Computed values

LaNiIrSnP (P4/nmm, #129) by r2SCAN → V/N 18.7 Å^3/atom
YPdSi2 (Cmcm, #63) by r2SCAN → distance between the nearest palladium and silicon atoms 2.38 Å, Si–Si nearest-neighbor distance 2.38 Å, distance between the nearest yttrium and silicon atoms 3.08 Å
FrCoBr3 (P63/mmc, #194) by r²SCAN+U+rVV10 → magnitude of the Co spin magnetic moment with spin-orbit coupling 2.66 μ_B
Zr4In5Al2 (P2/m, #10) by r2SCAN → Al–Al nearest-neighbor distance 2.62 Å, distance between the nearest indium and aluminum atoms 2.83 Å, distance between the nearest zirconium and aluminum atoms 2.93 Å, In–In nearest-neighbor distance 2.96 Å
Sc5Rh6In (Cmmm, #65) by r2SCAN → formation energy -1.02 eV atom⁻¹
GdMoC2 (Pnma) by r2SCAN → average QTAIM charge of Gd 1.69 e, average QTAIM charge of Mo 1.42 e, average QTAIM charge of C -1.55 e
LiTl2Cr3F12 (C2) by r²SCAN+U → magnitude of the Cr spin magnetic moment with spin-orbit coupling 2.35 μ_B
Cs2CuScBr6 (Fm-3m, #225) by r²SCAN+rVV10 → mean energy of the filled bromine 4p states measured from the valence band edge -2.93 eV
Ni4GeB (C2/c, #15) by r2SCAN (remark: elastically unstable) → elastic stiffness constant C44 59.8 GPa, elastic stiffness constant C55 80.6 GPa, elastic stiffness constant C66 9.2 GPa, elastic stiffness constant C15 16.7 GPa, elastic stiffness constant C25 4.4 GPa, elastic stiffness constant C35 -2.2 GPa
sillenite-type Bi12VO20 by r²SCAN+U (remark: metallic, and in good metals electrons carry most of the heat) → K/G 1.82, longitudinal sound velocity 3.20 km/s, transverse wave speed c_T 1.80 km/s, Debye velocity 2.00 km/s, Debye characteristic temperature 235 K, minimum lattice thermal conductivity 0.59 W/m·K
La4Rh3Zn (Pmm2, #25) by r2SCAN → distance between the nearest rhodium and zinc atoms 2.66 Å, distance between the nearest lanthanum and rhodium atoms 2.72 Å
Fe2NbBr8 (C2/m, #12) by r²SCAN+U+rVV10 → calculated electronic band gap 0.59 eV
Bi2RhS4Cl (C2/m) by r²SCAN+rVV10 → average Bader volume of Bi 21.5 Å^3, average Bader volume of Rh 14.5 Å^3, average Bader volume of S 23.2 Å^3, average Bader volume of Cl 26.8 Å^3
Y4CNSe2 (P2/m, #10) by r2SCAN → lightness (L*) 60, CIELAB a* -4, b* value 2, C* (CIELAB color) 4
Li2MgVF6 (R3, #146) by r²SCAN+U → distance between the nearest lithium and fluorine atoms 1.89 Å, distance between the nearest magnesium and fluorine atoms 1.97 Å, distance between the nearest vanadium and fluorine atoms 2.08 Å
Y3PdCu2Al3 (P-62m) by r2SCAN → real part of the dielectric constant at a wavelength of 633 nm -0.71, imaginary part of the dielectric function at 633 nm 15